DFT results

Au1 Ga1 Zr1, (11-20) surface slab, thickness ≈ 9 Å, Zn substituted for the outermost Au / PBEsol / workfunction: 4.57 eV
Hf2 Si1 Zn1, (010) surface slab, film thickness ~9 Å, plane indexed on the ordered lattice, Cd replacing the outermost Zn atoms / HSE06 / workfunction: 4.18 eV
orthorhombic Al1 O4 W1(100) (space group Cmmm, #65), d_slab = 9.5 Å / r²SCAN+SOC / workfunction: 7.28 eV
Pd2 Sc3 Zn1, (110) surface slab, thickness ≈ 9 Å, Ni substituted for the outermost Pd / r2SCAN / workfunction: 3.54 eV
rhombohedral Hf6 In1 N1(11-20) (space group R-3, #148), d_slab = 12.6 Å / r²SCAN+SOC / workfunction: 3.67 eV
trigonal In2 Rh2 Sn1(10-10) (space group P-3m1, #164), d_slab = 11.5 Å / r2SCAN / workfunction: 4.50 eV
RuIr2Co, (100) film, about 8 Å thick ({110} on the underlying tetragonal axes), with Ni for the outermost Ru / HSE06 (remark: doubtful) / workfunction: 4.74 eV
tetragonal Ag2 Cu5(001) (space group I4/mmm, #139), d_slab = 11.9 Å / r2SCAN / workfunction: 4.23 eV
tetragonal In2 Zn1 Zr3(110) (space group P4/mmm, #123), d_slab = 8.7 Å / PBEsol / workfunction: 3.93 eV
hexagonal Hf1 Zr2(10-11) (space group P6/mmm, #191), d_slab = 10.0 Å / HSE06 / workfunction: 3.92 eV
TaVSi (space group Pnma), (001) surface, 15.7 Å film / r2SCAN / workfunction: 4.38 eV
tetragonal Ag4 Lu1(100) (space group I4/m, #87), d_slab = 9.9 Å / HSE06 / workfunction: 3.98 eV